Within HSE06, Li at a substitutional site in cubic diamond (C) (charge +1, spin 1, about C3v symmetry, nucleus: C with 4 C at 1.47 to 1.55 Å, 1.47 Å from the atom with the most spin, mean of 6 alike) (remark: may be spin-contaminated) is found to have an isotropic HFCC for ¹³C of -9.03 MHz, a ¹³C anisotropic hyperfine parameter b (A∥ = a + 2b) of 1.24 MHz, a net unpaired spin inside the atomic Voronoi polyhedron of 0.006 electrons, a spin-up minus spin-down s occupation in the atom's PAW sphere of -0.003 electrons and a p-orbital spin population in the atom's PAW sphere of -0.004 electrons.
Within HSE06, a defect pair of a Ti-for-Si substitution and a Si-on-C antisite in 4H-SiC (4H polytype, charge -1, spin 1/2, on the quasi-cubic site of C and the quasi-cubic site of Si, about Cs symmetry, nucleus: C with 4 Si at 1.92 to 1.97 Å and 1 Ti at 2.36 Å, 2.36 Å from the atom with the most spin) is found to have an isotropic HFCC for ¹³C of -4.94 MHz, a ¹³C anisotropic hyperfine parameter b (A∥ = a + 2b) of 2.96 MHz, a net unpaired spin inside the atomic Voronoi polyhedron of 0.039 electrons and a p-orbital spin population in the atom's PAW sphere of 0.009 electrons.